Calculations on Hf4S4TeSe3 (Cm) with PBE+D3(BJ) yield an excess enthalpy over a mechanical mixture of P21/m HfSSe and P21/m HfSTe of 4.629 meV per atom.
With rev-vdW-DF2, we obtain for Hf2S2TeSe (Pm) (remark: doubtful: it includes the strain energy of another functional's geometry) an excess enthalpy over a mechanical mixture of P21/m HfSSe and P21/m HfSTe of 3.407 meV per atom.